DFT results

Task: estimate the DFT-r2SCAN result for the Ca-Hf-Pd compound Ca₃HfPd₄ (P4/mmm).
Answer: width of hyperbolic range 0.00 eV and mean interband ε2 from 800 to 2500 nm 45

Task: estimate the DFT-r2SCAN result for Sr3Ir2O7 (I4/mmm).
Answer: width of hyperbolic range 0.56 eV and mean interband ε2 from 800 to 2500 nm 1.5

Task: estimate the DFT-r2SCAN result for the Ca-Pd compound Ca₅Pd₃ (I4/mcm).
Answer: width of hyperbolic range 0.00 eV and mean interband ε2 from 800 to 2500 nm 33

Task: estimate the DFT-r2SCAN result for the Sc-Al compound ScAl (Pbam).
Answer: width of hyperbolic range 0.00 eV and mean interband ε2 from 800 to 2500 nm 31